Simulation summary

Calculations on NpOCl3 (P42/mnm) with r2SCAN+rVV10 yield a ⟨V_Bader⟩(Np) of 16.7 Å3, a ⟨V_Bader⟩(O) of 15.9 Å3 and a ⟨V_Bader⟩(Cl) of 31.7 Å3.
Calculations on Na₂MnSiO₄ (No. 7) with r2SCAN+U yield a Mn 3d PDOS per atom integrated over occupied states of 5.2, an occupied Mn 3d band center relative to the valence band maximum of -1.81 eV, a Si 3p PDOS per atom integrated over occupied states of 0.9, an occupied Si 3p band center relative to the valence band maximum of -4.53 eV, an O 2p PDOS per atom integrated over occupied states of 5.3 and an occupied O 2p band center relative to the valence band maximum of -3.05 eV.
Calculations on NbRhZn₂ (No. 216) with r2SCAN yield a real permittivity ε′ at 633 nm of -5.6 and an ε″(633 nm) of 62.
Calculations on CH2ClF (P21) with r2SCAN+rVV10 yield a B_0 of 10 GPa.
Calculations on Ca4ZrPd5 (P4/mmm) with r2SCAN yield a principal EFG component V_zz at the Zr site of 5.49 ×10²¹ V/m², a Zr quadrupolar asymmetry parameter η_Q of 0.00, a magnitude of the Zr quadrupole coupling constant of 23.3 MHz and a highest nuclear quadrupole resonance frequency of zirconium of 7.00 MHz.
With HSE06, we obtain for Rb₃HgF₆ (No. 14) a calculated min. direct gap of 1.56 eV and a calculated electronic band gap E_g with SOC included of 1.58 eV.
Calculations on SrPbGeO₅ (No. 15) with r2SCAN yield an energy offset between the first and second valence bands of 0.16 eV.
Calculations on Mg₂Pd₃Au₃ (No. 47) with r2SCAN yield an ε_2 at 0.5 eV excluding the intraband (Drude) term of 29, an ε_2 at 0.75 eV excluding the intraband (Drude) term of 28, an ε_2 at 1 eV excluding the intraband (Drude) term of 33, an ε_2 at 1.25 eV excluding the intraband (Drude) term of 33, an ε_2 at 1.5 eV excluding the intraband (Drude) term of 31 and an ε_2 at 2 eV excluding the intraband (Drude) term of 20.
With r2SCAN, we obtain for Ti₂Pd₂InBi (No. 122) a C11 of 166 GPa, a C12 of 96.2 GPa, a C13 of 94.9 GPa, a C33 of 161 GPa, a C44 of 49.9 GPa and a C66 of 49.0 GPa.
Calculations on RbBrO₄ (No. 62) with r2SCAN yield a b-axis hole effective mass of 12 m_0, a c-axis hole effective mass of 14 m_0 and a hole effective mass along a of 36 m_0.
With HSE06, we obtain for InGa₂Br₈ (No. 12) a calculated band gap of 0.89 eV.
Calculations on In₂Te₃ (No. 164) with HSE06 yield a calculated electronic band gap E_g with SOC included of 0.00 eV. Experimentally, In2Te3 (sphalerite, high-temperature, F-43m) has a band gap of 1.0 eV (298 K, approximate).
With r2SCAN with spin–orbit coupling, we obtain for AlHS (No. 58) a magnitude of the valence-band spin splitting of 0.00 meV, a coefficient α of the SOC-induced valence-band spin splitting of 0.00 eV Å, a conduction-band spin splitting of 0.00 meV and a k-linear conduction-band spin-splitting coefficient of 0.00 eV Å.
With r2SCAN+rVV10, we obtain for C₁₈H₄₂O₂OsP₂ (No. 2) a cohesion energy calculated with SO coupling of 4.17 eV per atom.
Calculations on CaRh₂As₂ (No. 139) with r2SCAN yield a real permittivity ε′ at 633 nm of 1.5 and an ε″(633 nm) of 17.
Calculations on YAu₄Si₂ (No. 65) with r2SCAN yield a free-carrier plasma frequency of 5.59 eV, a √⟨v_F²⟩ of 8.77 ×10⁵ m/s, a ρ·λ of 14.6 ×10⁻¹⁶ Ω m², a smallest intraband plasma frequency of 5.13 eV, a Drude plasma energy (maximum over directions) of 5.81 eV and a resistivity–mean free path product along the best axis of 13.7 ×10⁻¹⁶ Ω m².